Computed values

Ti substituting for one Pd atom at a depth of 3.9 Å in Pd(100) by rev-vdW-DF2 → height of Ti above the clean surface's top atoms -3.87 Å, displacement of Ti from the lattice site 0.01 Å, distance from Ti to the nearest Pd 2.71 Å, Bader charge of Ti 1.47 e, largest displacement of a host atom 0.05 Å